First-principles data

| Crystal | Symmetry | Functional | Eg^dir − Eg (HSE06+SOC) [eV] |
|---|---|---|---|
| Li2HgSnTe4 | Pmn21 | HSE06 with spin-orbit coupling | 0.00 |